Calculated properties

We ran HSE06 on r2SCAN geometries on Mg replacing Ga at an edge-type threading dislocation with an a-type Burgers vector in GaN (gallium(III) nitride) (P63mc) (Burgers vector 1/3⟨11-20⟩, line along [0001], glide plane (1-100), core structure: 8 ring, one defect per 10.4 Å of line) (remark: not checked against measurements) and found that its most stable charge state at the dislocation core with the Fermi level at mid-gap is -1 e, its most stable charge state in the bulk with the Fermi level at mid-gap is -1 e, its 0/-1 charge-state transition energy at the dislocation core, referenced to the bulk valence band edge is 0.75 eV and its charge transition level ε(0/-1) in the bulk, relative to the VBM is 0.11 eV.
When W on Si's site at the 90° Shockley partial in Si (Fd-3m) (Burgers vector 1/6⟨112⟩, line along ⟨110⟩, glide plane (111), core structure: glide set, with the single-period reconstruction, one defect per 15.4 Å of line) is calculated with HSE06 on r2SCAN geometries (remark: not checked against measurements), the most stable charge state at the dislocation core with the Fermi level at mid-gap is 0.00 e, the most stable charge state in the bulk with the Fermi level at mid-gap is 0.00 e, the +1/0 charge-state transition energy at the dislocation core, referenced to the bulk valence band edge is 0.18 eV, the 0/-1 charge-state transition energy at the dislocation core, referenced to the bulk valence band edge is 0.63 eV and the charge transition level ε(0/-1) in the bulk, relative to the VBM is 1.11 eV.
We ran r2SCAN meta-GGA on an excess W atom in non-crystalline In2O3 (Fermi level at mid-gap) (remark: not checked against measurements; a learned potential made the glass; the cell was lower at charge +4 and +5, which isn't counted) and found that its thermodynamically stable charge state is 6 e.
We ran PBEsol on r2SCAN geometries on an Mo atom added to borophosphosilicate glass (3 B : 2 P : 14 Si) (Fermi level at mid-gap) (remark: not checked against measurements; the glass is a bond-switching model; no lower charge was tried) and found that its thermodynamically stable charge state is 0.00 e.
We ran HSE06 on r2SCAN geometries on beryllium on the aluminum sublattice at the As-core 30° Shockley partial dislocation in AlAs (aluminum arsenide) (F-43m) (Burgers vector 1/6⟨112⟩, line along ⟨110⟩, glide plane (111), core structure: glide set, with its core atoms paired along the line, one defect per 16.1 Å of line) (remark: not checked against measurements) and found that its most stable charge state at the dislocation core with the Fermi level at mid-gap is -1 e and its most stable charge state in the bulk with the Fermi level at mid-gap is -1 e.
We ran PBEsol on r2SCAN geometries on an excess Al atom in non-crystalline GeS2 (Fermi level at mid-gap) (remark: not checked against measurements; a learned potential made the glass; the cell was lower at charge 0, which isn't counted; the guest binds to a flaw of the glass in some cells) and found that its thermodynamically stable charge state is 1 e.
When an excess Ni atom in non-crystalline LaAlO3 (Fermi level at mid-gap) is calculated with PBEsol on r2SCAN geometries (remark: not checked against measurements; a learned potential made the glass), the thermodynamically stable charge state is 0.00 e.
We ran r2SCAN+rVV10 on r2SCAN geometries on an excess Ni atom in non-crystalline ZrSiO4 (Fermi level at mid-gap) (remark: not checked against measurements; a learned potential made the glass) and found that its thermodynamically stable charge state is 2 e.
We ran HSE06 on r2SCAN geometries on an excess Mo atom in non-crystalline Hf2Si2O5N2 (Fermi level at mid-gap) (remark: not checked against measurements; a learned potential made the glass) and found that its thermodynamically stable charge state is 2 e.
When nickel on the gallium sublattice at the As-core 30° Shockley partial dislocation in GaAs (gallium(III) arsenide) (F-43m) (Burgers vector 1/6⟨112⟩, line along ⟨110⟩, glide plane (111), core structure: glide set, with its core atoms paired along the line, one defect per 16.0 Å of line) is calculated with HSE06 on r2SCAN geometries (remark: not checked against measurements), the most stable charge state at the dislocation core with the Fermi level at mid-gap is -1 e, the most stable charge state in the bulk with the Fermi level at mid-gap is -1 e, the charge transition level ε(0/-1) in the bulk, relative to the VBM is 0.11 eV and the charge transition level ε(-1/-2) in the bulk, relative to the VBM is 1.26 eV.
We ran DD-PBE0 on r2SCAN geometries on an excess Ir atom in non-crystalline La2Si2O7 (Fermi level at mid-gap) (remark: not checked against measurements; a learned potential made the glass) and found that its thermodynamically stable charge state is 1 e.
When an excess W atom in non-crystalline GeS2 (Fermi level at mid-gap) is calculated with DD-PBE0 on r2SCAN geometries (remark: not checked against measurements; a learned potential made the glass; no lower charge was tried; the guest binds to a flaw of the glass in some cells), the thermodynamically stable charge state is 0.00 e.
When an extra manganese atom in fluorosilicate glass (SiOF) with F content of 7% (Fermi level at mid-gap) is calculated with HSE06 on r2SCAN geometries (remark: not checked against measurements; the glass is a bond-switching model; no lower charge was tried), the thermodynamically stable charge state is 2 e.
When an extra W atom in amorphous HfO2 (Fermi level at mid-gap) is calculated with r2SCAN meta-GGA (remark: not checked against measurements; a learned potential made the glass), the thermodynamically stable charge state is 5 e.
We ran HSE06 on r2SCAN geometries on Cd on Zn's site at the threading mixed (a+c) dislocation in ZnO (P63mc) (Burgers vector 1/3⟨11-23⟩, line along [0001], glide plane (1-100), lowest core structure found, one defect per 10.4 Å of line) (remark: not checked against measurements) and found that its most stable charge state at the dislocation core with the Fermi level at mid-gap is 0.00 e and its most stable charge state in the bulk with the Fermi level at mid-gap is 0.00 e.
We ran PBEsol on r2SCAN geometries on an excess Co atom in non-crystalline Al2SiO5 (Fermi level at mid-gap) (remark: not checked against measurements; a learned potential made the glass) and found that its thermodynamically stable charge state is 1 e.